Within r2SCAN, a (02-1) slab of Cu₂ZnSnTe₂Se₂ (P1, #1) (remark: may be polar) is found to have a surface energy σ of 0.42 J/m^2.
Within r²SCAN+D4, a (20-1) slab of Sb₂AsS₂ (C2/m, #12) is found to have a surface energy σ of 0.24 J/m^2.
Within r²SCAN+rVV10, a (102) slab of ordered In₀.₅Ga₀.₅Bi (P-4m2, #115) is found to have a surface energy σ of 0.44 J/m^2.
A (0001) slab of Ba₇Al₁₃ (P-3m1, #164) was studied in r2SCAN, where its surface energy σ equals 0.47 J/m^2.
Within r²SCAN+U, a (11-1) slab of GaMoO₃ (C2/c, #15) is found to have a surface energy σ of 1.32 J/m^2.
Within r²SCAN+rVV10, the (112) surface of TiW7 (P4/mmm) is found to have a surface energy σ of 3.76 J/m^2.
A (010) slab of MnFe₆Si (Cmmm, #65) was studied in r2SCAN, where its surface energy σ equals 2.45 J/m^2.
Within r2SCAN, a (111) slab of CaPrSi₃ (Cmcm, #63) is found to have a surface energy σ of 0.76 J/m^2.
A (31-1) slab of Hg₂Mn₃O₈ (C2/m, #12) was studied in r²SCAN+U, where its surface energy σ equals 0.89 J/m^2.
Within r2SCAN, the (221) surface of YPb3 (Pm-3m) is found to have a surface energy σ of 0.46 J/m^2.
Within r2SCAN, the (111) surface of Zr3SnO8 (P-43m) is found to have a surface energy σ of 1.29 J/m^2.
Within r2SCAN, a (111) slab of Fe₅SiB₂ (I4/mcm, #140) is found to have a surface energy σ of 2.47 J/m^2.
Within r²SCAN+U, the (110) surface of Cr2TiO5 (Cmcm) is found to have a surface energy σ of 1.06 J/m^2.
Within r2SCAN, a (11-1) slab of CeHf₃O₈ (P1, #1) (remark: may be polar) is found to have a surface energy σ of 1.27 J/m^2.
A (102) slab of Fe₂Pt₃Al (P4/mmm, #123) was studied in r2SCAN, where its surface energy σ equals 1.85 J/m^2.
Within r2SCAN, a (310) slab of ordered Hf₀.₂Zr₀.₈N (I4/m, #87) is found to have a surface energy σ of 1.58 J/m^2.
The (321) surface of Ca2YIr4Ge4 (I-42m) was studied in r2SCAN, where its surface energy σ equals 1.45 J/m^2.
Within r2SCAN, a (0001) slab of Ho₃N₂ (P-3m1, #164) is found to have a surface energy σ of 1.22 J/m^2.
A (110) slab of ordered Mg₀.₅Zn₀.₅O (Pmc2₁, #26) was studied in r2SCAN, where its surface energy σ equals 1.30 J/m^2.
Within r2SCAN, the (001) surface of K4OsO5 (C2) is found to have a surface energy σ of 0.37 J/m^2.
A (11-23) slab of In₃VO₆ (R-3, #148) was studied in r2SCAN, where its surface energy σ equals 1.17 J/m^2.
A (100) slab of NaSbI₄ (C2/m, #12) was studied in r²SCAN+rVV10, where its surface energy σ equals 0.09 J/m^2.
Within r2SCAN, a (11-21) slab of Ag₃In₂ (P-3m1, #164) (remark: perhaps lowered by a distortion) is found to have a surface energy σ of 0.47 J/m^2.
The (111) surface of Li3Au13 (Amm2) was studied in r2SCAN, where its surface energy σ equals 0.84 J/m^2.